{"formula": "monoclinic CsRbCuBr4", "sg": "No. 4", "xc": "r2SCAN+U+rVV10", "nearest neighbours (Cu–Br) [Å]": 2.36, "nearest neighbours (Rb–Br) [Å]": 3.37, "nearest neighbours (Cs–Br) [Å]": 3.64}
{"formula": "cubic Ba2PaVO6", "sg": "No. 225", "xc": "r2SCAN", "nearest neighbours (V–O) [Å]": 2.03, "nearest neighbours (Pa–O) [Å]": 2.17, "nearest neighbours (Ba–O) [Å]": 2.97}
{"formula": "CdNpF6", "sg": "R-3", "xc": "r2SCAN", "nearest neighbours (Np–F) [Å]": 2.17, "nearest neighbours (Cd–F) [Å]": 2.22}
{"formula": "trigonal Na2Li2OsO6", "sg": "No. 162", "xc": "r2SCAN", "nearest neighbours (Os–O) [Å]": 1.85, "nearest neighbours (Li–O) [Å]": 2.05, "nearest neighbours (Na–O) [Å]": 2.38}
{"formula": "MgAg5Zn2Ga", "sg": "Cmc21", "xc": "r2SCAN", "nearest neighbours (Ag–Ga) [Å]": 2.64, "nearest neighbours (Mg–Ag) [Å]": 2.74, "nearest neighbours (Ag–Zn) [Å]": 2.77}
{"formula": "TiNbSn", "sg": "P63/mmc", "xc": "r2SCAN", "nearest neighbours (Ti–Sn) [Å]": 2.75, "nearest neighbours (Nb–Nb) [Å]": 2.82}
{"formula": "rhombohedral SnBiP2", "sg": "No. 166", "xc": "r2SCAN", "nearest neighbours (Sn–P) [Å]": 2.79, "nearest neighbours (Bi–P) [Å]": 2.90}
{"formula": "monoclinic Co2Ni3Rh2", "sg": "No. 12", "xc": "r2SCAN", "nearest neighbours (Co–Ni) [Å]": 2.44, "nearest neighbours (Ni–Rh) [Å]": 2.49}